Within DFT (r2SCAN), ScSn [I41/amd] is found to have an E_f of -0.69 eV/atom. Cl3 Li2 Na1 [Cmc21] was studied in DFT (r2SCAN), where its E_f equals -2.05 eV/atom. Within DFT (PBEsol), NiGeSe [F-43m] is found to have an E_f of -0.17 eV/atom. Ac2 Se3 Sn1 Te4 [Amm2] was studied in r2SCAN+rVV10, where its E_f equals -1.23 eV/atom. Within DFT (r2SCAN), Fe1 K1 Se2 [C2/m] is found to have an E_f of -0.92 eV/atom. Within r2SCAN+rVV10, ScSbCl6 [R3] is found to have an E_f of -1.77 eV/atom. CsCl-type YTl was studied in DFT (r2SCAN), where its E_f equals -0.46 eV/atom. Ba1 O4 Sm2 [Pnma] was studied in DFT (r2SCAN), where its E_f equals -3.48 eV/atom. Ag2 La1 Si2 [I4/mmm] was studied in DFT (r2SCAN), where its E_f equals -0.49 eV/atom. Experiment gives GaF3 (R-3c) a formation enthalpy of -1163 kJ/mol (hexagonal). Within DFT (r2SCAN), α-gallium trifluoride is found to have an E_f of -2.88 eV/atom. Within r2SCAN+rVV10, rubidium hexachloroantimonate(V) [R-3] is found to have an E_f of -1.35 eV/atom. Au2GaAl3 [Pn-3m] was studied in DFT (PBEsol), where its E_f equals -0.40 eV/atom. Within r2SCAN+U, chromium antimonate [I41md] is found to have an E_f of -2.00 eV/atom. Within DFT (r2SCAN), michenerite (BiPdTe) is found to have an E_f of -0.35 eV/atom. Ca1 H4 O2 Y2 [Imm2] was studied in r2SCANh, where its E_f equals -1.88 eV/atom. Within DFT (r2SCAN), zirconium digermanide [Cmcm] is found to have an E_f of -0.63 eV/atom. F3 Li1 Ra1 [Pm-3m] was studied in r2SCAN+rVV10, where its E_f equals -3.79 eV/atom. Within r2SCAN+rVV10, Li1 Pt2 S3 [P63mc] is found to have an E_f of -0.66 eV/atom. Within DFT (r2SCAN), C1 Ru2 Zr1 [R-3m] is found to have an E_f of 0.63 eV/atom. Within DFT (r2SCAN), Br2 Ge5 In4 Se4 [R-3m] is found to have an E_f of -0.47 eV/atom. N1 P3 Se3 [R3] was studied in r2SCAN+rVV10, where its E_f equals -0.03 eV/atom. Within DFT (r2SCAN), K1 Pt1 Tl1 [Pnma] is found to have an E_f of -0.25 eV/atom. Li3IrB2C2 [R-3m] was studied in DFT (r2SCAN), where its E_f equals -0.40 eV/atom. B2 Hf2 Hg1 Te1 [P3m1] was studied in DFT (LDA), where its E_f equals -0.62 eV/atom. Within DFT (r2SCAN), Ba1 Hg1 Se4 Ti1 [I-4] is found to have an E_f of -1.26 eV/atom. As2 Cs2 O6 Zr1 [P-3m1] was studied in DFT (r2SCAN), where its E_f equals -2.17 eV/atom. Within r2SCAN+rVV10, AsTeI [Pnma] is found to have an E_f of -0.12 eV/atom. Cs2 S3 Te1 [P21/c] was studied in r2SCAN+rVV10, where its E_f equals -0.90 eV/atom. Ca1 Ge1 S2 [P21/m] was studied in DFT (r2SCAN), where its E_f equals -1.36 eV/atom. C1 Cr3 Zn2 [P4132] (spin polarization neglected) was studied in DFT (r2SCAN), where its E_f equals 0.14 eV/atom. BeC2H6 [Ibam] was studied in r2SCAN+D3, where its E_f equals -0.15 eV/atom. Au1 Cs1 Hg1 [P-6m2] was studied in optB86b-vdW, where its E_f equals -0.30 eV/atom.